Calculated properties

1. B27 TiSi: TASK (remark: not checked against measurements) areal ballistic conductance for transport normal to the (001) plane 0.225 ×10¹⁵ S/m², areal ballistic conductance for transport normal to the (100) plane 0.232 ×10¹⁵ S/m², areal ballistic conductance for transport normal to the (010) plane 0.245 ×10¹⁵ S/m², areal ballistic conductance for transport normal to the (110) plane 0.239 ×10¹⁵ S/m², areal ballistic conductance for transport normal to the (101) plane 0.232 ×10¹⁵ S/m², areal ballistic conductance for transport normal to the (011) plane 0.242 ×10¹⁵ S/m²
2. CaZn$_2$ in Imma, #74, r2SCAN structure, axes a < b < c: HSE areal ballistic conductance for transport normal to the (001) plane 0.514 ×10¹⁵ S/m², areal ballistic conductance for transport normal to the (100) plane 0.540 ×10¹⁵ S/m², areal ballistic conductance for transport normal to the (010) plane 0.484 ×10¹⁵ S/m², areal ballistic conductance for transport normal to the (110) plane 0.519 ×10¹⁵ S/m², areal ballistic conductance for transport normal to the (101) plane 0.533 ×10¹⁵ S/m², areal ballistic conductance for transport normal to the (011) plane 0.503 ×10¹⁵ S/m²